DFT results

Task: estimate the r²SCAN result for non-crystalline B₀.₅₆Si₀.₄₄O₁.₇₂ (remark: a learned potential made the glass).
Answer: low-frequency dielectric constant 3.64

Q: What does r²SCAN give for amorphous Ta32Hf28Lu28Y12 oxide (remark: a learned potential made the glass)?
A: The low-frequency dielectric constant is 17.0.

Q: What does r²SCAN give for amorphous Hf53Nb28Zn19 oxide (remark: a learned potential made the glass)?
A: The low-frequency dielectric constant is 21.6.

Task: estimate the r²SCAN result for amorphous Hf38Al37Y25 oxide (remark: a learned potential made the glass).
Answer: low-frequency dielectric constant 16.5

Task: estimate the r²SCAN result for non-crystalline SiAlOxNy (Si:Al = 73:27, O:N = 28:72) (remark: a learned potential made the glass).
Answer: low-frequency dielectric constant 8.64

Q: What does r²SCAN give for non-crystalline La₀.₅₅Al₀.₄₅O₁.₅ (remark: a learned potential made the glass)?
A: The low-frequency dielectric constant is 17.5.

Q: What does r²SCAN give for non-crystalline Ge₀.₄₄Te₀.₂₂Se₀.₃₄ (remark: a learned potential made the glass)?
A: The low-frequency dielectric constant is 21.0.

Task: estimate the r²SCAN result for non-crystalline Si₀.₆₂B₀.₂₁Zr₀.₁₇O₁.₈₉₅ (remark: a learned potential made the glass).
Answer: low-frequency dielectric constant 5.38

Q: What does r²SCAN give for amorphous Ta72Hf14Zr14 oxide (remark: a learned potential made the glass)?
A: The low-frequency dielectric constant is 19.5.

Task: estimate the r²SCAN result for non-crystalline Ta₀.₇₅Hf₀.₁Zr₀.₀₈Ti₀.₀₇O₂.₃₇₅ (remark: a learned potential made the glass).
Answer: low-frequency dielectric constant 19.7

Task: estimate the r²SCAN result for non-crystalline Si₀.₅₇Al₀.₂₄Zr₀.₁₉O₁.₈₈ (remark: a learned potential made the glass).
Answer: low-frequency dielectric constant 6.53

Q: What does r²SCAN give for amorphous Zr73Si27 oxide (remark: a learned potential made the glass)?
A: The low-frequency dielectric constant is 17.2.

Q: What does r²SCAN give for non-crystalline Ge₀.₂₉Sb₀.₃Te₀.₂₂Se₀.₁₉ (remark: a learned potential made the glass)?
A: The low-frequency dielectric constant is 33.0.

Q: What does r²SCAN give for amorphous Zn53Ga39Sn8 oxide (remark: a learned potential made the glass)?
A: The low-frequency dielectric constant is 12.8.

Q: What does r²SCAN give for non-crystalline LaZrOxNy (La:Zr = 68:32, O:N = 76:24) (remark: a learned potential made the glass)?
A: The low-frequency dielectric constant is 27.6.

Task: estimate the r²SCAN result for non-crystalline In₀.₄₉W₀.₁₉Sn₀.₁₈Zn₀.₁₄O₁.₈₀₅ (remark: a learned potential made the glass).
Answer: low-frequency dielectric constant 16.4

Task: estimate the r²SCAN result for non-crystalline In₀.₇₂Ga₀.₂Al₀.₀₈O₁.₅ (remark: a learned potential made the glass).
Answer: low-frequency dielectric constant 13.3

Task: estimate the r²SCAN result for amorphous Si83La17 oxynitride with 83% N (remark: a learned potential made the glass).
Answer: low-frequency dielectric constant 11.4

Task: estimate the r²SCAN result for non-crystalline Hf₀.₅₉Sc₀.₁₇Zr₀.₁₅Si₀.₀₉O₁.₉₁₅ (remark: a learned potential made the glass).
Answer: low-frequency dielectric constant 17.2

Task: estimate the r²SCAN result for non-crystalline Al₀.₇₂La₀.₂₈O₁.₅ (remark: a learned potential made the glass).
Answer: low-frequency dielectric constant 12.9

Task: estimate the r²SCAN result for amorphous Sn58Mg20In16W6 oxide (remark: a learned potential made the glass).
Answer: low-frequency dielectric constant 14.5

Q: What does r²SCAN give for non-crystalline In₀.₅₂Ga₀.₃₉Al₀.₀₉O₁.₅ (remark: a learned potential made the glass)?
A: The low-frequency dielectric constant is 14.0.

Q: What does r²SCAN give for non-crystalline Si₀.₆₄B₀.₁₈Al₀.₁₃La₀.₀₅O₁.₈₂ (remark: a learned potential made the glass)?
A: The low-frequency dielectric constant is 4.54.

Task: estimate the r²SCAN result for non-crystalline Ba₀.₄Al₀.₃₅Si₀.₂₅O₁.₄₂₅ (remark: a learned potential made the glass).
Answer: low-frequency dielectric constant 10.4

Q: What does r²SCAN give for non-crystalline As₀.₃₇Se₀.₄₇S₀.₁₆ (remark: a learned potential made the glass)?
A: The low-frequency dielectric constant is 10.7.

Task: estimate the r²SCAN result for non-crystalline Sn₀.₇₇Ga₀.₁₃Si₀.₁O₁.₉₃₅ (remark: a learned potential made the glass).
Answer: low-frequency dielectric constant 13.9

Q: What does r²SCAN give for non-crystalline Al₀.₆₁Si₀.₃₉O₁.₆₉₅ (remark: a learned potential made the glass)?
A: The low-frequency dielectric constant is 6.29.

Task: estimate the r²SCAN result for non-crystalline In₀.₇₉Hf₀.₂₁O₁.₆₀₅ (remark: a learned potential made the glass).
Answer: low-frequency dielectric constant 16.1

Task: estimate the r²SCAN result for non-crystalline In₀.₃₈Sn₀.₂₄Al₀.₂₁Zr₀.₁₇O₁.₇₀₅ (remark: a learned potential made the glass).
Answer: low-frequency dielectric constant 15.6

Q: What does r²SCAN give for amorphous La60W33Te7 oxide (remark: a learned potential made the glass)?
A: The low-frequency dielectric constant is 16.5.

Task: estimate the r²SCAN result for amorphous Si95Ca5 oxynitride with 66% N (remark: a learned potential made the glass).
Answer: low-frequency dielectric constant 7.96

Task: estimate the r²SCAN result for amorphous As20Ge9Se40Te31 (remark: a learned potential made the glass).
Answer: low-frequency dielectric constant 15.5